formula; symmetry; case; method; result
TaCo4Al5; No. 123; (001)-plane biaxial strain: +1%; r²SCAN+rVV10; "electronic density of states near the Fermi level (within about 0.2 eV) 0.438 states/eV per atom; E_strain 2.702 meV atom⁻¹; average in-plane stress (tensile positive) 3.307 GPa"
V2Pt3; No. 71; (100)-plane biaxial strain: -1.5%; AM05; electronic density of states near the Fermi level (within about 0.2 eV) 0.839 states/eV per atom